Simulation summary

oxidation of the Si–Si bond in the silicon cluster model SiF3–SiH3 by aqueous peracetic acid, 1 M etchant, +3 explicit H2O, multi-step oxidation by ωB97M-V/C-PCM//B3LYP-D4 (remark: this method missed its lab check) -> Gibbs energy of the reactant complex relative to the separated reactants (25 °C) 31.3 kJ/mol, Gibbs energy of the first transition state relative to the separated reactants (Si-O forms and H transfer, 25 °C) 41.8 kJ/mol, Gibbs energy of the intermediate relative to the separated reactants (adduct, 25 °C) 40.7 kJ/mol, Gibbs energy of the second transition state relative to the separated reactants (Si-O forms, Si-Si breaks, O-O breaks and H transfer, 25 °C) 63.3 kJ/mol, Gibbs energy of the product complex relative to the separated reactants (25 °C) -517.3 kJ/mol
distorted, bare (100) slab of cubic TaN, reacted acetylacetone (enol) (split into C5H7O (on Ta) and OH (on Ta)), at a coverage of 0.65/nm² by r2SCAN on r2SCAN+rVV10 geometries (remark: the thin slab distorts; the surface is metastable, as it has a lower form; other products may be lower) -> work function with the adsorbate 3.28 eV
a-InGaZnO4 at a low density of 4.75 g/cm³, O atom (neighbours Ga at 1.81 Å (which has 4 O), Zn at 1.99 Å (4 O), In at 2.04 Å (3 O); 2.85 Å from the defect) at an O vacancy holding one H (charge 0; as H on metal; the missing O was bonded to 2 In and 1 Ga; nearest metals Ga at 1.7 Å, In at 1.9 Å, Ga at 3.3 Å, In at 3.4 Å and Zn at 3.7 Å) by DFT (r2SCAN) (remark: a learned potential made the glass; this form is never the stable one in HSE06) -> net s spin on the atom (in its PAW sphere) 0.007 electrons, net p spin on the atom (in its PAW sphere) 0.074 electrons
a single Cu adatom at a B step (with a triangular microfacet), with In in every second site of its edge, of Cu(111) by r2SCAN+rVV10 (remark: this method missed its lab check on barriers; the adatom is metastable, as it's lower once it enters or rearranges the surface; the added element's arrangement is assumed) -> hopping barrier on the upper terrace 0.051 eV, hopping barrier along the step's foot 0.374 eV, barrier for descending the step by a hop, from its upper edge 0.556 eV, Ehrlich-Schwoebel barrier by a hop (descent saddle less terrace saddle) 0.461 eV, barrier for descending the step by exchange, from its upper edge 0.065 eV, Ehrlich-Schwoebel barrier by exchange (descent saddle less terrace saddle) -0.030 eV
third transition state in the aqueous cleavage of the Si-Si bond of Si(OH)3-SiH3 (a cluster model of silicon) by water (helped by F⁻), 3 further explicit waters, etchant at 1 mol/L, associative path; at this point: 3 H transfers by B3LYP-D4/C-PCM -> Si-Si distance (bond to the leaving group) 4.108 Å, magnitude of the imaginary frequency 889 cm-1
two-atom system of uncharged Ca and Cu in free space, lowest-energy state found, with respect to the isolated atoms by scalar-relativistic CCSD(T) (remark: not checked against measurements) -> interaction energy (2 Å apart) 0.430 eV, interaction energy (2.2 Å apart) -0.496 eV
alpha-quartz silica, vanadium-on-silicon substitution, spin state with total moment 1 μB for defect charge 0 and 2 μB for defect charge -1 by DFT (r2SCAN) (remark: such energies were too low in their lab check) -> vertical emission energy if radiative (electron capture at charge 0) 1.02 eV, vertical photoionization energy (electron release from charge -1) 3.44 eV, vertical emission energy if radiative (hole capture at charge -1) 3.16 eV, vertical photoionization energy (hole release from charge 0) 5.58 eV
oxygen vacancy after addition of 2 F in the near-interface region of Al2O3 (amorphous) on In2O3(001) (bixbyite), 1.9 angstroms inside the Al2O3 (amorphous) from interface 1 by hybrid DFT (HSE06) (remark: one site in one model; includes a wider rearrangement of the stack; a lower structure may be missing; not checked against measurements) -> passivation reaction energy (negative if exothermic) exchanging atoms with F2 molecules (Fermi level at mid-gap of bixbyite In2O3) -4.07 eV, passivation reaction energy (negative if exothermic) from 2 HF, releasing H2 (Fermi level at mid-gap of bixbyite In2O3) 1.74 eV
α-alumina, gallium-on-aluminum substitution, spin state with total moment 0 μB for defect charge 0 and 1 μB for defect charge -1 by DFT (r2SCAN) (remark: one charge is never the lowest (negative U); from an extrapolated curve; such barriers missed their lab check, and real ones can be far lower) -> classical capture barrier from the configuration-coordinate curves (electron capture at charge 0) 0.33 eV, Marcus capture barrier (electron capture at charge 0) 0.35 eV
gaseous WMe5, name: pentamethyltungsten by binary-encounter-Bethe (BEB) theory on Hartree-Fock orbitals with an ωB97M-V threshold (remark: not checked against measurements; Hartree-Fock's electronic state may differ from DFT's) -> electron-impact ionization rate coefficient (Maxwellian electrons, kT = 2 eV) 7.6e-16 m³/s, electron-impact ionization rate coefficient (Maxwellian electrons, kT = 3 eV) 4.9e-15 m³/s, electron-impact ionization rate coefficient (Maxwellian electrons, kT = 5 eV) 2.9e-14 m³/s, electron-impact ionization rate coefficient (Maxwellian electrons, kT = 10 eV) 1.5e-13 m³/s
FE KNbO3 (tetragonal, P4mm, (001) orientation) between the Rh-terminated faces of two RhAl(001) electrodes shorted together, monodomain ferroelectric of 17 cation planes with KO terminations, CsCl-type RhAl epitaxially strained to it, atomically sharp interfaces by HSE06 band edges on the r2SCAN+rVV10 line-up (remark: this method missed its lab check; the electrode is strained by up to 5.6%; carriers spilled into the film in r2SCAN+rVV10, so barriers and fields reflect a pinned band edge, not the interface) -> electron barrier (interface that the polarization points away from) 1.11 eV, electron barrier (interface that the polarization points toward) 0.21 eV, hole barrier (interface that the polarization points away from) 1.79 eV, hole barrier (interface that the polarization points toward) 2.70 eV
monoclinic HfO2(010) slab contacted on both sides by TiN(001), O vacancy (4.2 Å into the monoclinic HfO2(010) from the electrode's outer plane; nearest its centre are O at 2.0 Å, Hf at 2.2 Å and O at 2.2 Å) in a stack by PBEsol on r2SCAN geometries (remark: atoms' shifts narrowly missed their lab check; one small model of the interface; the stack has a lower, rebuilt form; atoms move off their sites) -> initial-state O 1s binding-energy shift caused by the defect (one atom 3.5 Å from the defect's centre, the lower in value of 2 sorts there) -0.04 eV, initial-state O 1s binding-energy shift caused by the defect (one atom 3.5 Å from the defect's centre, the higher in value of 2 sorts there) 0.11 eV, initial-state Hf 4f binding-energy shift caused by the defect (one atom 3.6 Å from the defect's centre) 0.18 eV, initial-state O 1s binding-energy shift caused by the defect (one atom 3.7 Å from the defect's centre) 0.57 eV, initial-state O 1s binding-energy shift caused by the defect (one atom 3.8 Å from the defect's centre) 0.08 eV
gallium arsenide (F-43m, No. 216), As-site C impurity at the Lomer edge dislocation with Ga core, Burgers vector 1/2⟨110⟩, line along ⟨110⟩, glide plane (001), core structure: 5/7 ring, one defect per 16.0 Å of line by DFT (r2SCAN) (remark: the crystal between the cell's cores is strongly sheared) -> distance from C to its nearest atom (at the core, charge -1) 1.98 Å, Löwdin charge of C (at the core, charge -1) -0.78 e, distance of its best site from the core's centre (charge -1) 5.8 Å, excess Voronoi volume of its best site in the clean core (charge -1) -7.2 %
reaction HBr + InCl2(AsH2)(H2O) → AsH3 + InBrCl2(H2O) in aqueous solution, 1 M undissociated species in pure water, implicit solvent only by DLPNO-CCSD(T)/CBS//B3LYP-D4 plus ωB97M-V/SMD solvation (remark: checked against only a few measurements) -> Gibbs energy of reaction at 25 °C -45.9 kJ/mol
glassy ZrO2, reaction Zr-O + NH3 → Zr-NH2 + H-O of one molecule with one Zr-O bond, one bond chosen as representative, 2.05 Å long, coordination 7 O at the attacked Zr and 3 Zr at the leaving O, angles to the bond at that O 98° and 140° by transition-state theory on r2SCAN+rVV10 (remark: not checked against measurements; a learned potential made the glass; other bonds change too; includes the molecule's move from another atom, where it may react more easily; the attacked bond doesn't fully break; no tunnelling or back reaction) -> log10 of the prefactor in s⁻¹ (including the zero-point term, 25 °C) 15.7, log10 of the prefactor in s⁻¹ (including the zero-point term, 400 °C) 14.3, log10 of the prefactor in s⁻¹ (including the zero-point term, 900 °C) 13.9
amorphous InGaZnO_x (In/Ga/Zn molar ratio 2/1/1), O atom (bonded to 1 In, 1 Ga and 1 Zn; 3.03 Å from the defect) at an O vacancy (charge +2; the missing O was bonded to 2 In and 1 Ga; nearest metals In at 2.2 Å, Ga at 2.9 Å, Zn at 3.2 Å, In at 3.4 Å and Ga at 3.8 Å) by LAK on r2SCAN geometries (remark: such values missed their lab check; a learned potential made the glass) -> quadrupole coupling C_Q of ¹⁷O -3.71 MHz
diamond cubic silicon, complex formed by substitutional gold and substitutional carbon, charge 0, spin 1/2, about Cs symmetry, nucleus: Si with 4 Si at 2.36 Å, 3.87 Å from the atom with the most spin by hybrid DFT (HSE06) -> net spin on the atom (in its Voronoi cell) 0.022 electrons, net s spin on the atom (in its PAW sphere) 0.002 electrons, net p spin on the atom (in its PAW sphere) 0.009 electrons, net d spin on the atom (in its PAW sphere) 0.001 electrons
Ge (Fd-3m) with Te on 0.463% of the Ge sites (2.0×10²⁰ cm⁻³), periodic array of neutral dopants, at the undoped r2SCAN lattice, no spin-orbit coupling, conduction band edge taken at L by LAK on r2SCAN geometries (remark: not checked against measurements; its carriers are neither clearly free nor bound) -> shift on doping of the lowest level into which the conduction band edge splits (majority spin) -0.298 eV, spectral weight of the lowest level into which the conduction band edge splits (majority spin) 15 %, shift on doping of the second-lowest level into which the conduction band edge splits (majority spin) -0.026 eV, spectral weight of the second-lowest level into which the conduction band edge splits (majority spin) 75 %, shift on doping of the third-lowest level into which the conduction band edge splits (majority spin) 0.257 eV, spectral weight of the third-lowest level into which the conduction band edge splits (majority spin) 9 %
a free-standing (110) film of 16 cation layers cut from monoclinic (P21/c) Hf0.5Zr0.5O2, Hf and Zr in alternate planes, bare by r2SCAN+rVV10 (remark: not checked against measurements) -> surface stress along the cell's 5.27 Å edge (positive if tensile) -2.42 N/m, surface stress perpendicular to the cell's 5.27 Å edge (positive if tensile) 1.64 N/m, magnitude of the shear surface stress along the cell's 5.27 Å edge 0.25 N/m
aqueous cleavage of the Si-H bond of Si(OSiH3)3-H (a cluster model of silicon's native oxide) by water, pure water, 3 explicit water molecules added, via the associative pathway by DLPNO-CCSD(T)/CBS//B3LYP-D4 plus ωB97M-V/SMD solvation (remark: this method missed its lab check; the change with temperature is unreliable) -> log10 of the Eyring rate per bond in s⁻¹ (80 °C, in pure water) -7.0, log10 of the Eyring rate per bond in s⁻¹ (160 °C, in pure water) -5.1
free-standing (100) slab of tetragonal (P42/nmc) HfO2 with 8 cation layers, orientation given for a 3.6 × 3.6 × 5.2 Å bulk cell, uncapped film at its equilibrium in-plane lattice constants, areas referred to the as-cut film by r2SCAN+rVV10 (remark: not checked against measurements; the film left that phase as it relaxed, and what it became depends on the search) -> spacing between cation layers 1 and 2 (counted from the surface, mean of both faces) 1.092 Å, spacing between cation layers 2 and 3 (counted from the surface, mean of both faces) 2.595 Å, spacing between cation layers 3 and 4 (counted from the surface, mean of both faces) 1.215 Å, spacing between cation layers 4 and 5 (counted from the surface, mean of both faces) 2.528 Å
rock-salt phase of SrO, stress-free, space group Fm-3m, pseudocubic axes a ≤ b ≤ c, single domain at 0 K and fixed strain by DFT (PBEsol) (remark: not checked against measurements) -> permittivity between fields of ±1 MV/cm (along c) 19.6, polarization induced by 1 MV/cm (along c) 1.65 μC/cm², energy density stored at 1 MV/cm (along c) 0.82 J/cm³
wurtzite AlN doped with 16.7% In on the cation sites, (0001) film, biaxial strain ε = 0%, one quasi-random cation arrangement in an Al40In8N48 cell by r2SCAN+rVV10 (remark: this method missed its lab check) -> electromechanical coupling kt² 5.7 %
SiI3CH2CHCH2 adsorbed on Ni/Si-terminated NiSi(010) (axes b < a < c) by optB88-vdW//rev-vdW-DF2 (remark: the same calculation in rev-vdW-DF2 missed its lab check) -> adsorption energy (negative if bound) -2.33 eV, formation energy (against CH4(g), SiH4(g), HI(g) and H2(g)) -1.62 eV
wurtzite ZnO (P63mc), Pb on Zn's site, charge +2 by DFT (r2SCAN) (remark: such values missed their lab check, which had only other elements) -> initial-state Zn 2p binding-energy shift from the perfect crystal (mean over 3 atoms 3.3 Å from the defect's centre) 1.04 eV, initial-state Zn 2p binding-energy shift from the perfect crystal (mean over 7 atoms 3.4 Å from the defect's centre) 0.98 eV
H_i near the interfaces of the HfO2/SiO2/Si(110) stack, 2.7 Å into the amorphous SiO2 from interface 3, the second interface of SiO2 with HfO2, bonded to 1 O at charge +1, bonded to 2 Hf at charge -1 by hybrid DFT (HSE06) (remark: one site in one model; one charge is only metastable; its depth differs with its charge; this method missed its lab check) -> transition level above valence band of Si (+1/0) 3.44 eV, transition level below conduction band of Si (+1/0) -2.31 eV, transition level above valence band of amorphous HfO2 (+1/0) 6.03 eV, transition level below conduction band of amorphous HfO2 (+1/0) -0.47 eV, transition level above valence band of amorphous SiO2 (+1/0) 6.86 eV, transition level below conduction band of amorphous SiO2 (+1/0) 0.61 eV
gas-phase reaction MoH2Cp2 + C6H5OH → MoH(OC6H5)Cp2 + H2, second reactant: a molecular model of a phenolic hydroxyl; surface modeled: an oxidised carbon mask, or a resist by ωB97X-D3(BJ) -> Mo-H distance (reacting bond in the first reactant) 1.67 Å, Mo-H Mayer bond order (reacting bond in the first reactant) 0.84, Hirshfeld charge on the Mo in the first reactant 0.35 e, H-O distance (reacting bond in the second reactant) 0.96 Å, H-O Mayer bond order (reacting bond in the second reactant) 0.96
Hf0.5Zr0.5O2 (Pca2₁) doped with Sn at 6.25% of the cation sublattice, (001) film, biaxial strain ε = -2%, one quasi-random cation arrangement in a Hf15Zr15Sn2O64 cell by DFT-LDA (remark: not checked against measurements) -> lattice constant a 5.097 Å, lattice constant b 4.896 Å, lattice constant c 5.088 Å
Ru (0001), bare, reaction Ru(tmm)(CO)3 → Ru(tmm)(CO)2* + CO* (Ru(tmm)(CO)3 = tricarbonyl(trimethylenemethane)ruthenium) at a full inhibitor layer of trimethoxy(propyl)silane (bound by Si(nPr)(OMe)3 → SiC6H15O3* + ½ H2; 1.9 per nm²), less one molecule per cell,, supercell area of 1.57 nm² by r2SCAN+rVV10 (remark: not checked against measurements; other bonds change too) -> transition-state energy (relative to the separated reactants) -4.03 eV, shift of the transition-state energy by the inhibitor (inhibited less uninhibited surface, each at its best site) -0.09 eV, reaction energy (from the separated reactants to the adsorbed products) -4.15 eV
W(NtBu)2(NMe2)2 adsorbed on hydroxylated bixbyite Y2O3(111), with 3.1 bridging OH per nm², 0.52 intact molecules per nm² by r2SCAN+rVV10 (remark: a bond of the surface opens) -> net Bader charge on the adsorbate -0.19 e, vacuum level shift on adsorption -0.10 eV
barium ruthenium germanide BaRu2Ge2 (Fddd, No. 70), r2SCAN-relaxed structure, a < b < c by r2SCAN + spin-orbit coupling + Boltzmann transport with a constant mean free path (remark: not checked against measurements) -> transverse orbital magnetoresistance Δρ/ρ (averaged over three axes, with field times mean free path at 100 T nm) 2.7 %, transverse orbital magnetoresistance Δρ/ρ (averaged over three axes, with field times mean free path at 1000 T nm) 82 %, longitudinal orbital magnetoresistance Δρ/ρ (averaged over three axes, with field times mean free path at 100 T nm) 1.5 %, longitudinal orbital magnetoresistance Δρ/ρ (averaged over three axes, with field times mean free path at 1000 T nm) 37 %
the aqueous cleavage of the Si-Si bond of Si(SiH3)F2-SiH3 (a cluster model of silicon) by OH⁻ with N(CH3)4⁺, 3 further explicit waters, etchant at 1 mol/L, its parts already together, associative path by r2SCAN-D4/SMD//B3LYP-D4 (remark: this method missed its lab check; the change with temperature is unreliable) -> log10 of the Eyring rate per bond in s⁻¹ (80 °C, 1 mol/L of preassociated etchant) 6.5